Task: estimate the r2SCAN result for LiY4RhSi4 (P21/m, monoclinic).
Answer: V/N 20.1 Å^3/atom

Q: What does r2SCAN give for KCrH3 (P63/mmc)?
A: The formation enthalpy is -0.15 eV atom⁻¹.

Task: estimate the r2SCAN result for Na3La2(BO3)3 (C2).
Answer: net spin moment 0.00 μ_B/atom

Task: estimate the r²SCAN+U result for Fe3F8 (C2/m, monoclinic).
Answer: maximum local magnetic moment 4.03 μB, saturation magnetisation μ_0M_s 0.49 T and energy gain of the FM state over the most stable alternative spin configuration -36 meV per magnetic atom

Task: estimate the r²SCAN+rVV10 result for U2PdSb4 (P-4m2, tetragonal).
Answer: calculated band gap 0.00 eV

Task: estimate the HSEsol result for LiSrAs (P-6m2, hexagonal).
Answer: calculated min. direct gap 1.47 eV, mass per unit volume 4.00 g cm⁻³ and ΔE vs. competing phases 95 meV/atom

Q: What does r²SCAN+U give for Cs2TlNiO4 (Aem2, orthorhombic)?
A: The mass per unit volume is 5.83 g cm⁻³ and the ΔE vs. competing phases is 60 meV/atom.

Task: estimate the r2SCAN result for Na6CuF8 (P-6m2, hexagonal).
Answer: mass per unit volume 3.13 g cm⁻³ and atomization energy per atom 3.86 eV atom⁻¹

Task: estimate the the learned potential PET-MAD, at its own relaxed structure and not DFT's result for BaCuSb2 (P4/nmm, tetragonal).
Answer: V0 (MLIP-relaxed structure) 28.88 Å^3/atom, formation energy ΔEf with structures relaxed and evaluated by a machine-learned interatomic potential -0.639 eV atom⁻¹ and ML-potential decomposition energy (negative if stable, all structures relaxed with the same potential) 45 meV/atom

Q: What does HSE06+D3 give for Pt2SnS6 (P-31m, trigonal)?
A: The formation enthalpy is -0.46 eV atom⁻¹.

Q: What does r²SCAN+U give for FeRh3O6 (R3, rhombohedral)?
A: The V/N is 10.5 Å^3/atom.

Task: estimate the r²SCAN+U result for GdCrTeO6 (P-31c, trigonal).
Answer: mass per unit volume 6.35 g cm⁻³ and ΔE vs. competing phases -26 meV/atom

Q: What does r2SCAN give for K3MnSe4 (I-43m, cubic)?
A: The maximum local magnetic moment is 2.28 μB, the saturation magnetisation μ_0M_s is 0.00 T and the energy gain of the FM state over the most stable alternative spin configuration is -12 meV per magnetic atom.

Q: What does r²SCAN+rVV10 give for BaBiAlS4 (P21/c, monoclinic)?
A: The net spin moment is 0.00 μ_B/atom.

Q: What does r²SCAN+rVV10 give for CsNbCl3 (P63/mmc, hexagonal)?
A: The mass per unit volume is 4.06 g cm⁻³, the ΔE vs. competing phases is 74 meV/atom and the atomization energy per atom is 4.11 eV atom⁻¹.

Q: What does r2SCAN give for CuAl2PN4 (I-4, tetragonal)?
A: The formation enthalpy is -0.94 eV atom⁻¹.

Q: What does r2SCAN give for LaIrAs (I41md)?
A: The net spin moment is 0.00 μ_B/atom.

Task: estimate the r2SCAN result for Ruddlesden–Popper NaLaTiO4.
Answer: bulk modulus B0 123 GPa

Q: What does HSE06 give for LiBiS2 (R-3m, rhombohedral)?
A: The calculated min. direct gap is 1.99 eV.

Task: estimate the r2SCAN result for LiOs2B (P63/mmc, hexagonal).
Answer: net spin moment 0.15 μ_B/atom

Q: What does r2SCAN give for ThZrMn4 (Cmc21)?
A: The mass per unit volume is 8.10 g cm⁻³, the ΔE vs. competing phases is 47 meV/atom, the atomization energy per atom is 4.14 eV atom⁻¹ and the electronic density of states at the Fermi level N(EF) is 0.74 per eV per atom.

Q: What does r²SCAN with independent particles and HSE06's gap, at long wavelengths give for BaYCuSe3 (Cmcm) (gap: HSE06, wavelength: 589, thickness: 500)?
A: The index of refraction n(λ → ∞) at the independent-particle level is 2.53 and the static birefringence Δn (IPA) is 0.077.

Task: estimate the r2SCAN result for ZrMn6Ge5Si (P-6m2, hexagonal).
Answer: mass per unit volume 7.45 g cm⁻³, ΔE vs. competing phases 7 meV/atom, atomization energy per atom 4.10 eV atom⁻¹ and electronic density of states at the Fermi level N(EF) 0.26 per eV per atom

Q: What does r2SCAN give for CsK2CuO2 (I4/mmm, tetragonal)?
A: The formation enthalpy is -1.18 eV atom⁻¹.